compound	space group	case	method	remark	result
In1 O3 Sc1	R32	-	GGA-PBEsol	-	direction-averaged hole mass mh (harmonic mean) 1.363 m0
vacancy-ordered double perovskite cesium hexachloropalladate(IV)	-	-	revPBE	doubtful	direction-averaged hole mass mh (harmonic mean) 2.614 m0
ScTaO4	I-4m2	+3% uniaxial strain along [100]	LDA	-	direction-averaged hole mass mh (harmonic mean) 2.064 m0
SiO2	P6222	-3.6% uniaxial strain along [1-100], other dimensions held	GGA-PBEsol	doubtful	direction-averaged hole mass mh (harmonic mean) 2.485 m0
Ga5 In1 N6	Cm	-	GLLB-SC	-	direction-averaged hole mass mh (harmonic mean) 0.578 m0
N8 Si3 Sn3	Pm	-	LDA	doubtful	direction-averaged hole mass mh (harmonic mean) 2.154 m0
Al2 Ga1 In1 Se6	-	2D sheet, +1.2% biaxial strain in its plane	GGA-PBE	-	direction-averaged hole mass mh (harmonic mean) 0.536 m0; strain energy per atom 2.188 meV per atom; avg. in-plane σ2D (tension > 0) 1.098 N/m
CsPbI₃ (cesium lead triiodide)	Pm-3m	-	r²SCAN	-	direction-averaged hole mass mh (harmonic mean) 0.152 m0